| Formula | Method | Remark | Thermodynamic energy threshold E_thr at 0 K [eV] |
|---|---|---|---|
| dissociative electron ionisation of an isolated YH2 molecule giving neutral YH, H⁺ and 2 outgoing electrons | r2SCAN-D4//ωB97X-D3(BJ) | not checked against measurements | 16.59 |